Simulation summary

compound, symmetry, case, theory, remark, surface energy [J/m²]
monoclinic V₂Y₂O₇, C2/m, "(110) face, film thickness 5.3 Å", r²SCAN, -, 1.13
rhombohedral ZnCo₂Y, R3m, "(11-20) face, film thickness 8.0 Å", HISS, doubtful: it includes the strain energy of another functional's geometry, 1.32
triclinic Tl₄HgS₂, P-1, "(100) face, film thickness 7.8 Å", PET-MAD-S 1.6+D3(BJ) (machine-learned potential), -, 0.29
monoclinic HgAgRbTe₂, C2/m, "(100) face, film thickness 13.7 Å", r²SCAN+SOC, doubtful: it includes the strain energy of another functional's geometry, 0.16
tetragonal Cu₄Pt, I4/mmm, "(110) face, film thickness 3.9 Å", HSE06, doubtful: it includes the strain energy of another functional's geometry, 1.58
CoPt4Ni, P4/mmm, "(110) surface, 7.7 Å film", r²SCAN+rVV10, doubtful: it includes the strain energy of another functional's geometry, 2.63
PtGeTe, P213, "(001) surface, 15.6 Å film", PBEsol, -, 0.92
orthorhombic cadmium telluride, Pnma, "(001) face, film thickness 15.3 Å", PBEsol, -, 0.19
tetragonal Al₂Zn₂Ca, P4/nmm, "(110) face, film thickness 8.3 Å", PBEsol, -, 1.13
BaCuO2, P3121, "(10-10) surface, 6.5 Å film", r²SCAN+rVV10, -, 0.89
monoclinic RhFeS₄, P2₁/c, "(010) face, film thickness 11.0 Å", SevenNet-0 (machine-learned potential), -, 0.50
orthorhombic VYO₃, Pnma, "(001) face, film thickness 10.4 Å", PBEsol, -, 1.50
orthorhombic SnHfS₃Se, Imm2, "(110) face, film thickness 10.4 Å", HSE06, -, 0.35
monoclinic Zr₈N₂O, C2/m, "(010) face, film thickness 7.6 Å", LDA, doubtful: it includes the strain energy of another functional's geometry, 2.43
D019 PtCo₃, P6₃/mmc, "(0001) face, film thickness 8.2 Å", r²SCAN, -, 2.11
tetragonal Ir₄LaB₄, P4₂/n, "(001) face, film thickness 5.9 Å", MACE-MPA-0 (machine-learned potential), -, 1.98
triclinic AlCu₅Pt₄, P-1, "(100) face, film thickness 8.4 Å", WC, doubtful: it includes the strain energy of another functional's geometry, 2.03
cubic CrInCs₂I₆, Fm-3m, "(110) face, film thickness 12.5 Å", PBEsol, not the ground state, 0.15
tetragonal NiPdLa₄, P4/mcc, "(101) face, film thickness 9.5 Å", HSE03, doubtful: it includes the strain energy of another functional's geometry, 0.74
hexagonal Zn₃PtSc₃Si₂, P-62m, "(10-10) face, film thickness 22.5 Å", HSE06, doubtful: it includes the strain energy of another functional's geometry, 1.63
Y3PdIn2Al3, P-62m, "(10-10) surface, 12.3 Å film", LDA, doubtful: it includes the strain energy of another functional's geometry, 1.45
orthorhombic Cr₃C, Pnma, "(010) face, film thickness 9.9 Å", PET-OMat-S (machine-learned potential), -, 3.23
tetragonal Bi₄ZnMgSr₂, I-4m2, "(100) face, film thickness 6.8 Å", r²SCAN+SOC, doubtful: it includes the strain energy of another functional's geometry, 0.56
GaO, Imm2, "(110) surface, 11.5 Å film", PBEsol, -, 1.93
trigonal Sn₃CuAuCo, P-3m1, "(10-10) face, film thickness 3.5 Å", r²SCAN+rVV10, -, 1.08
Mg2Cd3S5, R-3m, "(11-20) surface, 7.5 Å film", HSE06, doubtful: it includes the strain energy of another functional's geometry, 0.68
Pt5Ag6, C2/m, "(100) surface, 9.1 Å film", MS1, doubtful: it includes the strain energy of another functional's geometry, 1.68
cubic BiPdSe, P2₁3, "(001) face, film thickness 6.4 Å", PBEsol, -, 0.53
cubic BiSnAu, F-43m, "(110) face, film thickness 7.2 Å", r²SCAN+SOC, -, 0.34
hexagonal AgAu₅, P-62m, "(10-10) face, film thickness 4.3 Å", EAM (force field), -, 1.22
Ti4Ir2Co, R-3m, "(0001) surface, 13.8 Å film", HSE06, doubtful: it includes the strain energy of another functional's geometry, 1.53
orthorhombic GaSc₄N₅, Immm, "(001) face, film thickness 7.8 Å", PET-OMat-S (machine-learned potential), -, 2.86